With HSE06, we obtain for Ca2MnP2 (Ibam, #72) a computed smallest direct gap of 2.05 eV.
Calculations on NaGa(NH2)4 (sodium gallium amide) (P21/c, #14) with r²SCAN+rVV10 yield a hole effective mass along b of 5.7 m₀, a valence-band hole effective mass at an angle of 11° to a of 8.6 m₀ and a m* of holes at 11° from the normal to (001) of 21 m₀.
With r²SCAN+U shifted to the HSE06 gap, we obtain for Na2PbNiF6 (C2/m) a RI (long-wavelength limit) of 1.58, an ε_∞ of 2.48, an optical constant n at 589 nm of 1.60, a birefringence Δn at long wavelengths of 0.013, a 589 nm birefringence of 0.013 and a ν_d of 39.
With r²SCAN, we obtain for CePtSn (P-62m) a (ρλ)_max (worst transport axis) of 81.4 ×10⁻¹⁶ Ω m² and a current spin polarisation P of -10 %.